Cu3 Ti2 Zr2 in P6/mmm, hexagonal by DFT (PBE) → magnetic moment 0.00 μB per atom
Ba(BF4)F in P3 by r2SCAN+rVV10 → formation energy -3.65 eV per atom